DFT results

HISS+SOC gives Ba3Mg2Zn (P4/mmm) a density of states within about 0.2 eV of the Fermi energy of 0.698 states/eV per atom.
SCAN gives CGe3Si3Ta (Pmm2) a density of states within about 0.2 eV of the Fermi energy of 0.356 states/eV per atom.
optB88-vdW gives CaIr3Sc2 (P4/mmm) a density of states within about 0.2 eV of the Fermi energy of 0.412 states/eV per atom.
HISS predicts that B1 zirconium(III) nitride (+2.25% shear strain between [001] and [110]) has a density of states within about 0.2 eV of the Fermi energy of 0.268 states/eV per atom, a Fermi-surface average of vF of 12.15 10⁵ m/s, a ΔE vs. the undeformed cell of 2.036 meV/atom and a τ of 2.782 GPa.
HSE12s gives CaAuZn2Si (I4mm) a density of states within about 0.2 eV of the Fermi energy of 0.275 states/eV per atom.
rev-vdW-DF2 predicts that GaLu3N (Pm-3m) has a density of states within about 0.2 eV of the Fermi energy of 0.353 states/eV per atom.
DFT (LDA) predicts that Cu2SSeSnTe2Zn (Cm) has a density of states within about 0.2 eV of the Fermi energy of 0.123 states/eV per atom.
AM05 gives Cu3O (P-31m) (at 3 GPa) a density of states within about 0.2 eV of the Fermi energy of 0.233 states/eV per atom.
SG4 predicts that GaNiSc (P6_3/mmc) has a density of states within about 0.2 eV of the Fermi energy of 0.502 states/eV per atom.
DFT-PBEsol predicts that Ir2Ni4In2BC (I4/mmm) has a density of states within about 0.2 eV of the Fermi energy of 0.552 states/eV per atom.
r2SCAN+SOC gives ClCs2Hg (Cmcm) (remark: doubtful) a density of states within about 0.2 eV of the Fermi energy of 0.431 states/eV per atom.
DFT-r2SCAN predicts that SrAg2Ga (R-3m) has a density of states within about 0.2 eV of the Fermi energy of 0.469 states/eV per atom and a Fermi-surface average of vF of 7.044 10⁵ m/s.
DFT (LDA) predicts that MgMoAu2 (P4/mmm) (remark: doubtful) has a density of states within about 0.2 eV of the Fermi energy of 0.489 states/eV per atom.
BLYP predicts that WC-type hafnium monosulfide (+2.4% biaxial strain in the (11-20) plane, other dimensions held) has a density of states within about 0.2 eV of the Fermi energy of 0.080 states/eV per atom, a ΔE vs. the undeformed cell of 19.40 meV/atom and a mean in-plane normal stress in the tension-positive convention of 6.785 GPa.
DFT (LDA) gives Cu2InPt (I4/mmm) a density of states within about 0.2 eV of the Fermi energy of 0.332 states/eV per atom and a Fermi-surface average of vF of 10.28 10⁵ m/s.
LAK gives ScAgAlSn (Pmmm) a density of states within about 0.2 eV of the Fermi energy of 0.312 states/eV per atom and a Fermi-surface average of vF of 7.998 10⁵ m/s.
BEEF-vdW predicts that Ge2Mg4PtZn (P-6m2) has a density of states within about 0.2 eV of the Fermi energy of 0.390 states/eV per atom.
DFT-PBEsol gives CoNi5 (P-62m) a density of states within about 0.2 eV of the Fermi energy of 1.488 states/eV per atom, a spin polarisation near the Fermi level of -78.76 %, a shear modulus (VRH average) of 95.48 GPa, an E_VRH of 251.9 GPa, an elastic stiffness constant C11 of 382.6 GPa and an elastic stiffness constant C12 of 171.4 GPa.
r2SCAN+rVV10 gives Al2AuNi (R3m) a density of states within about 0.2 eV of the Fermi energy of 0.454 states/eV per atom and a Fermi-surface average of vF of 5.502 10⁵ m/s.
N12 gives CO3Zr4 (P2/m) a density of states within about 0.2 eV of the Fermi energy of 0.335 states/eV per atom.
r2SCAN+rVV10 gives Ti3Se5Te (P3m1) a density of states within about 0.2 eV of the Fermi energy of 0.291 states/eV per atom.
r2SCAN+D3(BJ) predicts that CdSiSr (I-4m2) (on the lattice of SrAgSi) has a density of states within about 0.2 eV of the Fermi energy of 0.438 states/eV per atom.
optB88-vdW gives InSi2Zr (P4/mmm) a density of states within about 0.2 eV of the Fermi energy of 0.607 states/eV per atom.
DFT-PBEsol predicts that MoNNb (P4/nmm) has a density of states within about 0.2 eV of the Fermi energy of 0.297 states/eV per atom.
rSCAN predicts that CGaW2 (P6_3/mmc) has a density of states within about 0.2 eV of the Fermi energy of 0.506 states/eV per atom.
DFT-HSE06 predicts that PtAl (Pm-3m) (on the lattice of PtCu) has a density of states within about 0.2 eV of the Fermi energy of 0.266 states/eV per atom and a Fermi-surface average of vF of 11.35 10⁵ m/s.
rVV10 gives NbSSe3W (P3m1) a density of states within about 0.2 eV of the Fermi energy of 0.491 states/eV per atom.
rSCAN predicts that Nb4InC2S (P-6m2) has a density of states within about 0.2 eV of the Fermi energy of 0.385 states/eV per atom.
DFT-r2SCAN gives ordered P2Se0.5Te2.5 (C2/m) (remark: doubtful) a density of states within about 0.2 eV of the Fermi energy of 0.345 states/eV per atom.
DFT-PBEsol gives MnPd5 (P-62m) (remark: not the ground state) a density of states within about 0.2 eV of the Fermi energy of 1.357 states/eV per atom, a spin polarisation near the Fermi level of 21.16 %, a shear modulus (VRH average) of 52.70 GPa, an E_VRH of 144.3 GPa, an elastic stiffness constant C11 of 254.2 GPa and an elastic stiffness constant C12 of 162.9 GPa.
r2SCAN+rVV10 gives zirconium(IV) telluride (R-3m) a density of states within about 0.2 eV of the Fermi energy of 0.215 states/eV per atom and a Fermi-surface average of vF of 4.265 10⁵ m/s.
SCAN gives ordered Ge0.25Si0.75 (R-3) (+0.5% uniaxial strain along [0001]) a density of states within about 0.2 eV of the Fermi energy of 0.062 states/eV per atom.